DFT results

DFT (r2SCAN) run on AlAs in F4̄3m, No. 216, in compression along [110], other stresses relaxed finished: lateral strain ε_lat parallel to [001] at 12% axial shortening = 4.8 %